Computed values

An In atom (bonded to 5 O; to 6 O without the defect; 3.75 Å from the defect) at an O vacancy holding two H (charge +2; as one H on metal and a hydroxyl; the missing O was bonded to 2 In and 1 Zn; nearest metals Zn at 1.9 Å, In at 2.3 Å, In at 2.5 Å, Zn at 2.7 Å and In at 3.4 Å) in a-In-Zn-O (cation ratio In:Zn = 5:1) was studied in r2SCAN meta-GGA (remark: not checked against measurements; a learned potential made the glass; without the cell's charged background, about 0.2 eV higher per unit of positive charge; with the core hole its sign may differ), where its ΔEB(In 1s, initial state) with respect to the pristine-film In average equals -0.05 eV and its initial-state In 1s core-level shift (CLS) from the same atom's binding energy in the pristine structure equals 0.12 eV.

An In atom (bonded to 5 O; 2.60 Å from the defect) at interstitial H (charge +1; as a hydroxyl; nearest metals In at 2.6 Å, Zn at 2.6 Å, In at 2.6 Å, In at 2.7 Å and In at 3.2 Å) in a-In-Zn-O (cation ratio In:Zn = 1:1) was studied in r2SCAN meta-GGA (remark: not checked against measurements; a learned potential made the glass; without the cell's charged background, about 0.2 eV higher per unit of positive charge; with the core hole its sign may differ), where its ΔEB(In 1s, initial state) with respect to the pristine-film In average equals 0.44 eV and its initial-state In 1s core-level shift (CLS) from the same atom's binding energy in the pristine structure equals 0.13 eV.

An In atom (neighbours O at 2.04, 2.11, 2.16, 2.16, 2.25 and 2.36 Å; nearest metal In at 3.29 Å; 2.29 Å from the defect) at interstitial H (charge +1; as a hydroxyl; nearest metals In at 2.3 Å, In at 2.5 Å, In at 2.8 Å, In at 2.8 Å and In at 2.8 Å) in a-In-Ga-O (cation ratio In:Ga = 2:1) was studied in r2SCAN meta-GGA (remark: not checked against measurements; a learned potential made the glass; without the cell's charged background, about 0.2 eV higher per unit of positive charge; with the core hole its sign may differ), where its ΔEB(In 1s, initial state) with respect to the pristine-film In average equals -0.25 eV and its initial-state In 1s core-level shift (CLS) from the same atom's binding energy in the pristine structure equals 0.26 eV.

An In atom (bonded to 5 O; 3.76 Å from the defect) at interstitial H (charge +1; as a hydroxyl; nearest metals Ga at 2.2 Å, Ga at 2.4 Å, Ga at 2.5 Å, In at 2.9 Å and Ga at 3.3 Å) in a-In-Ga-O (cation ratio In:Ga = 1:2) was studied in r2SCAN meta-GGA (remark: not checked against measurements; a learned potential made the glass; without the cell's charged background, about 0.2 eV higher per unit of positive charge; with the core hole its sign may differ), where its ΔEB(In 1s, initial state) with respect to the pristine-film In average equals 0.18 eV and its initial-state In 1s core-level shift (CLS) from the same atom's binding energy in the pristine structure equals -0.09 eV.

An In atom (bonded to 3 O and 2 H; to 5 O without the defect; 1.82 Å from the defect) at an O vacancy with two H 4.3 Å away (charge 0; as two H on metals; the missing O was bonded to 4 In; the metals nearest to the vacant site are In at 2.2 Å, In at 2.7 Å, In at 2.7 Å, In at 2.9 Å and Zn at 3.0 Å) in a-In-Zn-O (cation ratio In:Zn = 1:2) was studied in r2SCAN meta-GGA (remark: not checked against measurements; a learned potential made the glass; includes a lasting rearrangement of the glass; with the core hole its sign may differ), where its ΔEB(In 1s, initial state) with respect to the pristine-film In average equals 0.41 eV and its initial-state In 1s core-level shift (CLS) from the same atom's binding energy in the pristine structure equals 0.17 eV.

An In atom (bonded to 6 O; to 7 O without the defect; 2.44 Å from the defect) at an O vacancy holding one H (charge +1; as H on metal; the missing O was bonded to 4 In; nearest metals In at 2.0 Å, In at 2.2 Å, In at 2.4 Å, In at 2.6 Å and In at 3.3 Å) in a-In-Ga-O (cation ratio In:Ga = 3:1) was studied in r2SCAN meta-GGA (remark: not checked against measurements; a learned potential made the glass; without the cell's charged background, about 0.2 eV higher per unit of positive charge; with the core hole its sign may differ), where its ΔEB(In 1s, initial state) with respect to the pristine-film In average equals 0.05 eV and its initial-state In 1s core-level shift (CLS) from the same atom's binding energy in the pristine structure equals 0.19 eV.

Within r2SCAN meta-GGA, an In atom (bonded to 6 O; 3.63 Å from the defect) at interstitial H (charge -1; as H on metal; nearest metals In at 1.8 Å, Zn at 2.1 Å, Ga at 2.7 Å, Zn at 3.1 Å and Ga at 3.5 Å) in amorphous 3:2:1 indium-gallium-zinc oxide (remark: not checked against measurements; a learned potential made the glass; usually not the lowest form at this charge; without the cell's charged background, about 0.2 eV higher per unit of positive charge; with the core hole its sign may differ) is found to have a ΔEB(In 1s, initial state) with respect to the pristine-film In average of -0.17 eV and an initial-state In 1s core-level shift (CLS) from the same atom's binding energy in the pristine structure of -0.06 eV.

Within r2SCAN meta-GGA, an In atom (bonded to 5 O; 2.31 Å from the defect) at an O vacancy (charge +2; the missing O was bonded to 1 In and 3 Zn; nearest metals Zn at 2.2 Å, In at 2.3 Å, Zn at 2.3 Å, Zn at 2.9 Å and Zn at 3.7 Å) in amorphous In-Ga-Zn oxide (In:Ga:Zn = 5:1:6) (remark: not checked against measurements; a learned potential made the glass; includes a lasting rearrangement of the glass; without the cell's charged background, about 0.2 eV higher per unit of positive charge; with the core hole its sign may differ) is found to have a ΔEB(In 1s, initial state) with respect to the pristine-film In average of 0.45 eV and an initial-state In 1s core-level shift (CLS) from the same atom's binding energy in the pristine structure of -0.09 eV.

An In atom (bonded to 6 O; 3.25 Å from the defect) at an O vacancy (charge +2; the missing O was bonded to 2 In and 2 Zn; nearest metals In at 2.1 Å, Zn at 2.4 Å, In at 2.6 Å, Zn at 2.8 Å and Zn at 2.8 Å) in amorphous 5:1:3 indium-gallium-zinc oxide was studied in r2SCAN meta-GGA (remark: not checked against measurements; a learned potential made the glass; includes a lasting rearrangement of the glass; without the cell's charged background, about 0.2 eV higher per unit of positive charge; with the core hole its sign may differ), where its ΔEB(In 1s, initial state) with respect to the pristine-film In average equals -0.01 eV and its initial-state In 1s core-level shift (CLS) from the same atom's binding energy in the pristine structure equals -0.17 eV.

Within r2SCAN meta-GGA, an In atom (bonded to 5 O and 1 H; to 6 O without the defect; 2.11 Å from the defect) at an O vacancy holding one H (charge +1; as H on metal; the missing O was bonded to 3 In and 1 Zn; nearest metals In at 2.1 Å, In at 2.2 Å, In at 2.5 Å, Zn at 2.7 Å and In at 3.6 Å) in a-In-Zn-O (cation ratio In:Zn = 2:1) (remark: not checked against measurements; a learned potential made the glass; includes a lasting rearrangement of the glass; without the cell's charged background, about 0.2 eV higher per unit of positive charge; with the core hole its sign may differ) is found to have a ΔEB(In 1s, initial state) with respect to the pristine-film In average of -0.06 eV and an initial-state In 1s core-level shift (CLS) from the same atom's binding energy in the pristine structure of 0.35 eV.

An In atom (bonded to 6 O; 3.43 Å from the defect) at interstitial H (charge +1; as a hydroxyl; nearest metals Ga at 2.5 Å, In at 2.6 Å, In at 2.9 Å, Ga at 3.1 Å and Ga at 3.2 Å) in amorphous In-Ga oxide (In:Ga = 1:1) was studied in r2SCAN meta-GGA (remark: not checked against measurements; a learned potential made the glass; without the cell's charged background, about 0.2 eV higher per unit of positive charge; with the core hole its sign may differ), where its ΔEB(In 1s, initial state) with respect to the pristine-film In average equals -0.03 eV and its initial-state In 1s core-level shift (CLS) from the same atom's binding energy in the pristine structure equals 0.05 eV.

An In atom (neighbours O at 2.07, 2.14, 2.14 and 2.21 Å; H at 1.84 Å; nearest metal Ga at 2.98 Å; 1.84 Å from the defect) at interstitial H (charge -1; as H on metal; nearest metals In at 1.8 Å, In at 2.3 Å, Ga at 2.4 Å, Ga at 2.7 Å and Ga at 3.1 Å) in amorphous 1:3:2 indium-gallium-zinc oxide was studied in r2SCAN meta-GGA (remark: not checked against measurements; a learned potential made the glass; usually not the lowest form at this charge; includes a lasting rearrangement of the glass; without the cell's charged background, about 0.2 eV higher per unit of positive charge; with the core hole its sign may differ), where its ΔEB(In 1s, initial state) with respect to the pristine-film In average equals 0.03 eV and its initial-state In 1s core-level shift (CLS) from the same atom's binding energy in the pristine structure equals 0.11 eV.